clean Ru(0001), surface Ru atom (bonded to H and 9 Ru, and to Al of the adsorbate; level with the adsorbate-free surface's top heavy atom) beside reacted AlHMe2 (split into CH4Al (on Ru) and CH3 (on Ru)), 0.99 nm⁻² coverage by r²SCAN on r²SCAN+rVV10 geometries (remark: other products may be lower) → ground-state q<sub>Bader</sub>(Ru) -0.21 e, Bader charge of Ru with the core hole (hole charge included) -0.47 e
single Ru atom inserted into an organosilicate glass network (SiCOH) with a 2:3 ratio of methyl groups to Si atoms, charge state +1, averaged over cells by r2SCAN (remark: the glass is a bond-switching model) → QTAIM charge of Ru at the start of migration 0.78 e, total magnetisation at the starting point of the migration path 3 μ_B, shortest interatomic distance to Ru in the initial state of migration 2.24 Å, glass strain energy at the initial minimum of the migration path 0.46 eV
bare RuAl(110), surface Ru atom (bonded to 6 Al and 4 Ru, and to N of the adsorbate; 0.3 Å above the adsorbate-free surface's top heavy atom; one of 2 alike) beside intact adsorbed ZrCp(NMe2)3, coverage 1.00 per nm² by r²SCAN on r²SCAN+rVV10 geometries → ground-state q<sub>Bader</sub>(Ru) -1.56 e, Bader charge of Ru with the core hole (hole charge included) -1.42 e
added Ru atom in a-Al<sub>3</sub>O<sub>3</sub>N, charge 0 e, most stable site in each amorphous cell, cell-averaged by r2SCAN (remark: a learned potential made the glass) → Bader charge on the Ru atom -0.27 e, net spin magnetization 0 μ_B
Ru adatom on free-standing 1H-MoS<sub>2</sub> monolayer with a MoS_3 vacancy cut from the upper face, one Mo removed with three of its S neighbours, at the site where it settles coming from above by r²SCAN+rVV10 → Bader charge on the Ru atom 0.18 e, Ru magnetic moment (Hirshfeld) 0.38 μ_B, net spin magnetization 2 μ_B, shortest Ru-S distance 2.27 Å, shortest Ru-Mo distance 2.84 Å
single Ru interstitial in a-C:H with 36% H content, charge 0 e, most stable site in each amorphous cell, cell-averaged by r2SCAN (remark: the glass is a bond-switching model) → Bader charge on the Ru atom 0.60 e, net spin magnetization 0 μ_B